{"compound": "Br2 Cl2 K2 Pd1", "space_group": "Cmmm", "method": "r2SCAN+rVV10", "formation energy [eV/atom]": -1.49}
{"compound": "Hg1 Sb1 Te3 Tl1", "space_group": "Cmc2₁", "method": "r2SCAN+rVV10", "formation energy [eV/atom]": -0.20}
{"compound": "Ca2 Cu1 O6 Os1", "space_group": "P2₁/c", "method": "r2SCAN meta-GGA", "formation energy [eV/atom]": -1.98}
{"compound": "rhombohedral AgBiSe2", "space_group": "R-3m", "method": "r2SCAN meta-GGA", "formation energy [eV/atom]": -0.32, "lab value": "AgBiSe2 (P-3m1): formation enthalpy -94.1 kJ/mol (298 K, EMF)"}
{"compound": "Cl5 Cs2 Cu1 Pd1", "space_group": "P4/mmm", "method": "r2SCAN+rVV10", "formation energy [eV/atom]": -1.46}
{"compound": "N1 O1 Ta1", "space_group": "Pca2₁", "method": "r2SCAN+rVV10", "formation energy [eV/atom]": -2.19}
{"compound": "Fe1 K1 O5 Y2", "space_group": "Immm", "method": "r2SCAN+U", "formation energy [eV/atom]": -2.96}
{"compound": "H12 Li5 Pt2", "space_group": "R3̄m", "method": "r2SCAN meta-GGA", "formation energy [eV/atom]": -0.39}
{"compound": "CsBa4Au3Sb2", "space_group": "R3m", "method": "r2SCAN+rVV10", "formation energy [eV/atom]": -0.89}
{"compound": "Au3 Mn1", "space_group": "P6₃/mmc", "method": "r2SCAN meta-GGA", "formation energy [eV/atom]": -0.21}
{"compound": "Be1 Ge2 Te1", "space_group": "R3m", "method": "r2SCAN+rVV10", "formation energy [eV/atom]": -0.12}
{"compound": "Hf1 S1 Se1", "space_group": "P3m1", "method": "r2SCAN meta-GGA", "formation energy [eV/atom]": -1.68}